We ran r2SCAN meta-GGA on CdHg2In3Sb3O3 [Cm] and found that its conduction-band effective mass is 0.11 m₀. We ran r2SCAN meta-GGA on Sc3C2 [P-3m1] (at 10 GPa) and found that its minimum optical phonon frequency ω_min at the Γ point (imaginary modes negative) is 189.6 1/cm.